DFT results

Task: estimate the PBEsol result for the band of the O-C stretch of CH3 bonded to O (mixed with the antisymmetric Si-O stretch of O bonded to two Si; the lower in wavenumber of 2 such; one mode per cell) at the reacting site after the step O-H* + SiPh(OMe)3 → O-SiPh(OMe)2* + MeOH on amorphous SiO<sub>2</sub> surface carrying 4.1 × 10¹⁴ OH/cm² (cell covering 1.5 square nanometres) (remark: not checked against measurements; one small patch, and a learned potential made the glass; the product may have lower forms; rough, from few k-points).
Answer: IR band intensity per simulation cell (sum over both field directions parallel to the surface) 17 km/mol

Q: What does r²SCAN+rVV10 give for the band of the antisymmetric deformation of BH3 bonded to Si (2 modes per cell) at the reacting site after the step B2H6(g) → BH3* + BH3(g) (at an adatom and the nearest rest atom (bare Si and bare Si)) on clean Si(111)-2×2 with adatoms (cell covering 1.5 square nanometres) (remark: not checked against measurements; this method's intensities are noisy on Si and Ge, and weak ones by twofold or more; the product may have lower forms)?
A: The out-of-plane IR intensity per cell is 0.1 km/mol.